Calculations on Mg5HgS3Te3 in P3m1 with DFT-r2SCAN yield a ΔH$_{f}$ of -1.1 eV atom⁻¹.
Calculations on Ge4S3Se5 in C2 with PBE0@PBE yield a calculated minimum direct band gap of 3.503 eV.
With DFT (LDA), we obtain for SnPbSi$_{2}$Ge$_{4}$ in I-4 (+1% biaxial strain in the (001) plane) a V/N of 24 A^3/atom.
When SiC (phase not stated) is measured, the Poisson's ratio is 0.17 (ceramic grade SiC-1), the Knoop hardness is 2500 kgf/mm², or 24.52 GPa (CVD) and the longitudinal speed of sound is 11.94 km/s (ceramic, sintered, 3.16 g/cm3). When SiC (α, P63mc) is measured, the shear modulus is 171 GPa and the Young's modulus is 414 GPa (ceramic). Calculations on 2H-SiC in P6$_{3}$mc with PET-OMat-S (machine-learned potential) yield a Hill shear modulus of 187.2 GPa, an aggregate Young's modulus Y (VRH) of 432.6 GPa, a relative total energy (R-3m phase taken as zero) of -291.5 meV/atom, a Poisson's ratio from the Hill-averaged bulk and shear moduli of 0.155, a hardness (Vickers, empirical estimate) of 28.27 GPa and an isotropic aggregate V$_{P}$ of 12.03 km/s.
With PET-MAD-S 1.6 (machine-learned potential), we obtain for intermetallic SrMg$_{2}$Al in P4/mmm (remark: without LO-TO splitting) an ω$_{max}$(Γ) of 234 cm-1.
With MACE-MPA-0 (machine-learned potential), we obtain for the cadmium indium vanadium oxide Cd$_{2}$InVO$_{6}$ in C2/m (+1% uniaxial strain along [001]) a V/N of 12 A^3/atom.
Calculations on Co4GeSi3 in Pm with DFT-PBEsol yield a volumetric mass density of 7.005 g/cm^3, an average nearest-neighbor distance of 2.270 Å, a cell length a of 5.313 Å, a lattice parameter b of 2.929 Å, a length of lattice vector c of 5.980 Å and an angle β between the conventional lattice vectors a and c of 90.09 deg.
With DFT-PBEsol, we obtain for stannite Cu$_{2}$HgSiTe$_{4}$ (remark: doubtful: the gap is so narrow that the bands may be crossed or inverted) a calculated minimum direct band gap of 0.051 eV.